DFT results

[RPBE ΔSCF on r²SCAN+rVV10 geometries] clean C54 TiSi2(001) surface, surface Ti atom (bonded to 7 Si, and to Br of the adsorbate; level with the adsorbate-free surface's top heavy atom) beside adsorbed atomic Br, adsorbate coverage of 0.64 per nm² (remark: its lab check passed, but had no case like this; the thin slab distorts; the surface is metastable, as it has a lower form; includes a rearrangement of the slab; its calibration, in a metal, may not carry over; a bond of the surface opens): BE(Ti 2p3/2) relative to the Fermi edge with single-line experimental calibration = 453.99 eV
[r²SCAN ΔSCF on r²SCAN+rVV10 geometries] bare TiN(100), surface Ti atom (bonded to 5 N, and to C of the adsorbate; 0.1 Å above the adsorbate-free surface's top heavy atom; one of 2 alike) beside the adsorbed product of the step AlMe2* → AlMe* + Me* (earlier: AlMe3 monomer dissociates at its bond to Me), coverage 0.86 per nm² (remark: its lab check passed, but had no case like this; the program warned about the relaxation's electronic state; its calibration, in a metal, may not carry over; the product may have lower forms): BE(Ti 2p3/2) relative to the Fermi edge with single-line experimental calibration = 455.15 eV
[r²SCAN ΔSCF on r²SCAN+rVV10 geometries] hydroxylated anatase TiO2(001) surface (4.7 terminal OH/nm²), surface Ti atom (bonded to 6 O; 1.5 Å below the adsorbate-free surface's top heavy atom) beside intact adsorbed HfI4, adsorbate coverage of 0.78 per nm² (remark: its lab check passed, but had no case like this; the real surface's full reconstruction is left out; its calibration, in a metal, may not carry over; less sure, as electrons probably drifted into a level that the hole pulls down; less sure for a transition metal in a compound): Ti 2p3/2 BE (vs. E_vac of the adsorbate-free surface, one-point calibration to experiment) = 463.64 eV